First-principles data

Within DFT-r2SCAN, As on O's site in alpha-Al2O3 (R-3c) (net spin 1 μB at charge 0 and 0 μB at charge -1) (remark: such values missed their lab check) is found to have an emission linewidth at 0 K for electron capture by the 0 charge state of 0.71 eV and a luminescence band width at 0 K for capture of a hole by the defect with charge -1 of 0.70 eV. Within DFT-HSE06, an Y-for-Zr substitution in hafnium zirconate (Pc) (polar orthorhombic phase, Hf and Zr in alternate (001) planes, charge 0, spin 1/2, about C1 symmetry, nucleus: Hf with 7 O at 2.05 to 2.21 Å, 2.16 Å from the atom with the most spin) (remark: a lower, rearranged state exists; the isotropic part lacks core polarization) is found to have a ¹⁷⁷Hf isotropic hyperfine parameter a_iso of -20.7 MHz and an axial part (A∥ − A_iso)/2 of the ¹⁷⁷Hf hyperfine tensor of 0.70 MHz. The recoil ejection of In from the surface of bare bixbyite In2O3(111) (kick 25° from the outward normal at a random open azimuth to the In atom, which has 5 In-O bonds to the surface and lies 0.87 Å below the highest atom, 1.78 nm² cell at 0 K) was studied in r2SCAN molecular dynamics (remark: not checked against measurements; it probably comes clear as an ion, and the cost of making it neutral is counted; a weaker kick sends it skimming sideways, and might free it in the end), where its threshold recoil energy equals 16.9 eV and its minimum recoil energy for ejection over the removal energy at frozen geometry equals 1.41. The reaction GeH4(g) → GeH3* + H* (dissociative adsorption; GeH3 goes to the N atom and H to the Ga atom) at two top atoms that face each other across a trough (bare Ga and bare N) on clean GaN (10-10) (1.32 nm² cell) was studied in RPBE//r2SCAN+rVV10 (remark: r2SCAN+rVV10 missed its lab check on barriers), where its transition-state energy relative to the adsorbed state equals 0.40 eV, its transition state energy with respect to the isolated reactants equals 0.43 eV and its backward reaction barrier equals 0.96 eV. Within PBEsol on HSE06 geometries, Cd on Si's site in alpha-quartz SiO2 (P3221) (charge +1, spin 3/2, about C1 symmetry, nucleus: Cd with 5 O at 2.02 to 2.49 Å, part of the defect, 3.08 Å from the atom with the most spin) (remark: a lower, rearranged state exists) is found to have an atomic spin population (Voronoi partitioning) of 0.009 electrons. An O atom (neighbours Zn at 2.06 Å (which has 4 O), In at 2.17 Å (5 O), In at 2.18 Å (6 O), In at 2.18 Å (5 O); 3.25 Å from the defect) at an O vacancy (charge 0; the missing O was bonded to 3 In and 1 Zn; nearest metals In at 1.6 Å, Zn at 1.8 Å, In at 2.0 Å, In at 2.9 Å and In at 3.7 Å) in amorphous In-Zn oxide (In:Zn = 2:1) was studied in DFT-r2SCAN (remark: such values missed their lab check; a learned potential made the glass; includes a lasting rearrangement of the glass; the sign means little, as η is near 1), where its ¹⁷O quadrupolar coupling constant C_Q equals 1.12 MHz and its electric-field-gradient (EFG) asymmetry η equals 0.97. Within r2SCAN+rVV10//rev-vdW-DF2, the reaction Si2H6* → SiH3SiH2* + H* on Mo(321) precovered with 10.8 F per nm² (1.11 nm² cell) (remark: not checked against measurements; an adsorbate has partly split; an adsorbed state may be short-lived; it may split as it lands) is found to have an energy of reaction with all species adsorbed separately of 0.09 eV. A Hf-for-In substitution in InAlP2 (P-4m2) was studied in DFT-r2SCAN, where its N_unpaired (q = +1) equals 0.0 and its N_unpaired (q = 0) equals 1. Within DFT-PBEsol, Si-substituted Cu site at the metastable Al-terminal θ-CuAl2(001)–N-terminal WC-type TaN(0001) coincidence-lattice interface (one solute atom per 1.08 nm², matched at 3:15 surface cells, rotated by 15°, TaN strained by 0.1% and -3.7%) (remark: the same calculation in r2SCAN missed its lab check; an idealized interface, with no sites tried inside the TaN; the clean interface may be only metastable; a lower structure may exist; the fracture surfaces are metastable; a lower, rearranged form isn't counted; may depend strongly on the coverage; the conductor would break within itself first) is found to have a Rice-Wang change in work of separation per solute atom, solute on the CuAl2 fracture surface (negative if embrittling) of 0.57 eV. Within r2SCAN on HSE06 geometries, a Co-for-La substitution in hexagonal lanthanum sesquioxide (P-3m1) (charge +2, spin 3, about Cs symmetry, nucleus: O with 5 La at 2.67 to 2.81 Å and 4 O at 2.96 to 2.98 Å, 3.35 Å from the atom with the most spin) (remark: a lower, rearranged state exists; in a test radical the isotropic part was over 25% off the all-electron value) is found to have a ¹⁷O hyperfine coupling (A_xx + A_yy + A_zz)/3 of -14.8 MHz and an axial component of the ¹⁷O hyperfine tensor, (A∥ − A_iso)/2 of -19.8 MHz. the dissociation of adsorbed CH3CH2I into adsorbed C2H5 and I on CO-precovered Ir(111) (7.8 CO per nm²) (1.03 nm² cell) was studied in RPBE//rev-vdW-DF2 (remark: the layer rearranges into a higher form than its reference, and a lower one may exist; the barrier may be too high, as the path starts above the reactants' lowest state; further bonds break past the saddle), where its reverse barrier height, E_b,rev, from products at infinite separation on the surface equals 1.41 eV. An O atom (neighbours Ga at 1.87 Å (which has 6 O), In at 2.08 Å (6 O), In at 2.12 Å (5 O); 3.84 Å from the defect) at an O vacancy (charge +2; the missing O was bonded to 2 In and 2 Zn; nearest metals In at 1.8 Å, Zn at 2.0 Å, Zn at 2.3 Å, In at 3.0 Å and Ga at 3.3 Å) in amorphous phase of In-Ga-Zn-O with 2:3:1 cation stoichiometry was studied in LAK ΔSCF on r2SCAN geometries (remark: not checked against measurements; a learned potential made the glass; without the cell's charged background, about 0.2 eV higher per unit of positive charge), where its O 1s core-level shift (CLS) from the mean O binding energy in the pristine film equals -0.71 eV.